Pt2Al in #194 by EAM (force field) (remark: doubtful: it relaxed to a cell whose proportions differ from the given one's by over 8%) => lowest optical-branch frequency at the BZ center (negative for an imaginary mode) -38.54 cm-1
GeSiO4 in #3, uniaxial strain ∥ [001]: -0.5% by r2SCAN => lowest optical-branch frequency at the BZ center (negative for an imaginary mode) 65.33 cm-1, mean clamped-ion dielectric constant 2.642, isotropically averaged refractive index n(λ → ∞) 1.625
In3Sn in #139 by PBEsol => lowest optical-branch frequency at the BZ center (negative for an imaginary mode) 49.69 cm-1
RuNiSi4 in P4/mmm by PET-OMat-S (machine-learned potential) => lowest optical-branch frequency at the BZ center (negative for an imaginary mode) 124.9 cm-1
In2SeS in #187, +3% (0001) biaxial strain by PBE+D3(BJ) => lowest optical-branch frequency at the BZ center (negative for an imaginary mode) 21.18 cm-1
WMoSe4, sheet by MACE-MPA-0 (machine-learned potential) => lowest optical-branch frequency at the BZ center (negative for an imaginary mode) 103.8 cm-1
Ti4InAlO2 in #187 by MACE-MPA-0 (machine-learned potential) => lowest optical-branch frequency at the BZ center (negative for an imaginary mode) 73.24 cm-1
SrAl2HfO6 in #44 by SevenNet-0 (machine-learned potential) => lowest optical-branch frequency at the BZ center (negative for an imaginary mode) -181.8 cm-1